DFT results

We ran hybrid DFT (HSE06) on the (100) surface of PdAu2Sn6 (space group C2/m) (20.2 Å film) (remark: doubtful: it includes the strain energy of another functional's geometry) and found that its surface energy is 0.7 J m⁻².